| Compound | Space group | Method | Remark | Relative total energy (I41md phase taken as zero) [meV atom⁻¹] |
|---|---|---|---|---|
| hexagonal NbP | P-6m2 | PW91 | doubtful: it includes the strain energy of another functional's geometry | 6.23 |